First-principles data

At the transition-state theory on r²SCAN+rVV10 (no better than guessing on published processes) level, the initial uptake of bis(tert-butylimido)bis(dimethylamido)molybdenum after the inhibitor acetic acid (100 Pa; a layer with a one-molecule gap in each cell wherever it stays) on clean TiN(100) vs. a-SiO2 with 4.1 OH/nm² (precursor at 10 Pa) (remark: this method missed its lab check on sticking probabilities; first steps on ideal surfaces, not a film's selectivity; one patch of a glass that a learned potential made; the slab has a lower form; this approach missed its lab check on selectivity; uptake on SiO2 is rough; uptake on TiN(100) may be too low) shows a base-10 logarithm of the TiN(100)-to-SiO2 uptake rate ratio at 150 °C of -23.7. At the ωB97X-D3(BJ) level, gaseous SiHF2Br⁻ (doublet, anion of: bromodifluorosilane) shows a Si partial atomic charge (Hirshfeld) of 0.16 e, a H partial atomic charge (Hirshfeld) of -0.12 e, an algebraically smallest Hirshfeld charge of an individual fluorine atom of -0.30 e, a most positive Hirshfeld charge on a single F atom of -0.26 e, a Br partial atomic charge (Hirshfeld) of -0.48 e and a Hirshfeld spin density on Si of 0.62. According to RPBE + dilute-defect thermodynamics with r²SCAN vibrations, a vacant ruthenium site in Ru2Si in Pnma (site of multiplicity 4 and symmetry .m., lowest such form found) (remark: the same calculation in r2SCAN missed its lab check on diffusion in compounds) has a lg cd at thermal equilibrium, 400 °C, stoichiometric material, cd per lattice site of -9.9, a base-10 logarithm of the equilibrium number of defects per lattice site at 400 °C in off-stoichiometric material with 0.2 at.% excess ruthenium of -11.3 and a base-10 logarithm of the equilibrium number of defects per lattice site at 400 °C in off-stoichiometric material with 0.2 at.% excess silicon of -8.4. According to r²SCAN+rVV10, the reaction O-H* + Ir(EtCp)(cod) → O-Ir(cod)* + EtCpH (first ligand exchange; cod = 1,5-cyclooctadiene) on α-cristobalite SiO2(101) with 4.9 single silanols per nm² (1.63 nm² cell) (remark: the saddle may be that of another motion) has a ZPE contribution to the surface reaction barrier Ea, referenced to the adsorbed reactant of -0.05 eV and a ZPE correction to the transition state energy, referenced to the separated reactants of -0.04 eV.